adsorbate-free Mo(110) surface, ordered monolayer of the alkyne C20H38 (R-C≡CH → RCC* + ½ H2, R = octadecyl), surface density 3.58 molecules per nm², 1 in each cell by optB88-vdW on rev-vdW-DF2 geometries (remark: this kind of calculation missed its lab check; such changes were mostly too negative; noisy by about 0.05 eV) → work function change upon coating -0.84 eV
bare (0001)-oriented α-Al2O3 substrate, ordered monolayer of the phosphonic acid C2H7O3P (R-PO(OH)2 → RPO3H* + H*, R = ethyl, H* on a surface anion), surface density 3.41 molecules per nm², 2 in each cell by r2SCAN+rVV10 on rev-vdW-DF2 geometries (remark: this kind of calculation missed its lab check; such changes were mostly too negative; protons moved, so the layer isn't quite the equation's product; includes a rearrangement of the surface) → Φ_coated − Φ_uncoated (step in E_vac at zero band bending) -0.75 eV
adsorbate-free Cu(100) surface, ordered monolayer of the carboxylic acid C3H6O2 (R-COOH → RCOO* + ½ H2, R = ethyl), surface density 5.26 molecules per nm², 2 in each cell by r2SCAN+rVV10 on rev-vdW-DF2 geometries (remark: this kind of calculation missed its lab check; such changes were mostly too negative) → work function change upon coating -0.89 eV
adsorbate-free Ru(0001) surface, ordered monolayer of the phosphonic acid C12H27O3P (R-PO(OH)2 → RPO3* + H2, R = dodecyl), surface density 4.54 molecules per nm², 2 in each cell by optB88-vdW on rev-vdW-DF2 geometries (remark: this kind of calculation missed its lab check; such changes were mostly too negative; noisy by about 0.05 eV) → work function change upon coating -1.16 eV